{"compound": "Bi2GeO5", "space_group": "Cmc21", "system": "+3% biaxial strain in the (001) plane, other dimensions held", "method": "PET-MAD-S 1.6 (machine-learned potential)", "E(ε) − E(0) [meV atom⁻¹]": 12.99, "⟨σ∥⟩ (tension positive) [GPa]": 4.333}
{"compound": "Mg3ZnSeTe3", "space_group": "Cm", "system": "+1.5% biaxial strain in the (100) plane", "method": "PET-OMAD-S (machine-learned potential)", "E(ε) − E(0) [meV atom⁻¹]": 2.930, "⟨σ∥⟩ (tension positive) [GPa]": 1.017}